When Y<sub>6</sub>Ni<sub>2</sub>Al [Immm, orthorhombic] is calculated with DFT (r2SCAN), the net magnetization is 0.0 μ_B/atom.